First-principles data

r²SCAN+rVV10 gives Sr2MgSb2 [Cmc21] (absolute temperature 600 K) a lattice thermal conductivity within one 100 nm grain (a) of 1.1 W/(m K), a lattice thermal conductivity within one 100 nm grain (b) of 0.66 W/(m K) and a lattice thermal conductivity within one 100 nm grain (c) of 0.86 W/(m K).

r2SCAN predicts that WSb2O6 [P21] (at 300 K) has a lattice thermal conductivity within one 100 nm grain (a) of 2.3 W/(m K), a lattice thermal conductivity within one 100 nm grain (b) of 1.7 W/(m K) and a lattice thermal conductivity within one 100 nm grain (c) of 1.8 W/(m K).

r2SCAN predicts that MgPtF6 [R-3] (absolute temperature 600 K) has a lattice thermal conductivity within one 100 nm grain (a) of 3.5 W/(m K), a lattice thermal conductivity within one 100 nm grain (b) of 3.5 W/(m K) and a lattice thermal conductivity within one 100 nm grain (c) of 4.8 W/(m K).

r²SCAN+U predicts that olivine MgNiSiO4 (absolute temperature 300 K) has a lattice thermal conductivity within one 100 nm grain (a) of 4.1 W/(m K), a lattice thermal conductivity within one 100 nm grain (b) of 8.5 W/(m K) and a lattice thermal conductivity within one 100 nm grain (c) of 8.7 W/(m K).